Calculated properties

1. Ag6Au5Ga, (001)-oriented slab, about 12 Å thick ({110} on the underlying tetragonal axes), with In for the outermost Ag: PBEsol (remark: doubtful) density of states within about 0.2 eV of the Fermi level 0.360 states/eV per atom
2. AlIr2TiY(100) [I-4m2, tetragonal], 4.0 Å film: r2SCAN (remark: doubtful) density of states within about 0.2 eV of the Fermi level 0.701 states/eV per atom
3. SrNiCuSi [P-6m2]: PBEsol density of states within about 0.2 eV of the Fermi level 0.462 states/eV per atom, shear modulus (Hill average) 39.34 GPa, Young's modulus (Hill average) 101.1 GPa, elastic constant C11 197.0 GPa, elastic constant C12 62.98 GPa, elastic constant C13 24.63 GPa
4. Cu4GaPt(11-20) [P-3m1, trigonal], 8.3 Å film: PBEsol density of states within about 0.2 eV of the Fermi level 0.347 states/eV per atom
5. CoNi4Pd3(100) [I4/mmm, tetragonal], 7.4 Å film: r2SCAN density of states within about 0.2 eV of the Fermi level 1.045 states/eV per atom, spin polarisation near the Fermi level -73.79 %, largest spin moment on one atom 2.191 μB
6. InSb2Te4 [R-3m, rhombohedral], two-dimensional crystal, 1 layer: rev-vdW-DF2 (remark: doubtful) density of states within about 0.2 eV of the Fermi level 0.542 states/eV per atom
7. Ba3In4Sr2 [P-3m1, trigonal]: r2SCAN+D3(BJ)-ATM density of states within about 0.2 eV of the Fermi level 0.694 states/eV per atom
8. HfIr3Sc2 [P4/mmm, tetragonal]: HSE06 density of states within about 0.2 eV of the Fermi level 0.192 states/eV per atom